DFT results

compound & space group & method & result \\
\hline
CuSi2P3 & Imm2 & r²SCAN & mean Bader atomic volume of copper 13.9 Å³; mean Bader atomic volume of silicon 9.0 Å³; mean Bader atomic volume of phosphorus 25.1 Å³ \\
Mg2CrTiN4 & P2/m & r²SCAN & zz component of the Cr electric-field-gradient tensor in its principal axis system 3.85 ×10²¹ V/m²; EFG asymmetry parameter η at the Cr site 0.57; absolute value of the nuclear quadrupole coupling constant of chromium 13.9 MHz; frequency of the uppermost Cr NQR line 7.35 MHz; zz component of the Ti electric-field-gradient tensor in its principal axis system 1.48 ×10²¹ V/m²; EFG asymmetry parameter η at the Ti site 0.58 \\
PrFe2Ge2 & I4/mmm & r²SCAN & lightness (L*) 73; redness (a*) -2; CIELAB yellow-blue coordinate b* 6; C*_ab 6 \\
Sr2Zn3Ga4Ge & P-4m2 & r²SCAN & ħω_p (intraband, unscreened) 4.84 eV; smallest eigenvalue of the unscreened plasma frequency tensor 2.88 eV; lowest plasmon energy ħω_pl 12.78 eV; localised surface plasmon Q factor (−ε_1/ε_2) for 633 nm light 0.15; solar absorptance of an opaque sample 38 %; VLT (10 nm film) 22 % \\
Sr5Ca2 & C2/c & r²SCAN & ω_p 0.80 eV; r.m.s. Fermi speed 1.77 ×10⁵ m/s; product of resistivity and mean free path 155 ×10⁻¹⁶ Ω m²; minimum unscreened plasma frequency 0.60 eV; ω_p,max 1.07 eV; resistivity × MFP along the best axis 90.4 ×10⁻¹⁶ Ω m² \\
Cs5Au4At & I4/m & r²SCAN & formation energy per atom -0.55 eV per atom \\
Ba2TiSeS3 & Immm & r2SCAN+rVV10 & absolute value of the nuclear quadrupole coupling constant of titanium 8.64 MHz; frequency of the uppermost Ti NQR line 1.82 MHz; zz component of the Se electric-field-gradient tensor in its principal axis system 8.91 ×10²¹ V/m²; EFG asymmetry parameter η at the Se site 0.13 \\
manganese orthogermanate & Pnma & r2SCAN+U & magnetic moment per atom 0.00 μB/atom \\